Calculated properties

- amorphous InGaZnO4 of low density (5.53 g/cm³), O atom (bonded to 1 In and 3 Zn at 1.99 to 2.20 Å), defect-free, quenched sample 4: HSE06 on r²SCAN geometries (remark: such values missed their lab check; a learned potential made the glass) quadrupole coupling C_Q of ¹⁷O -1.74 MHz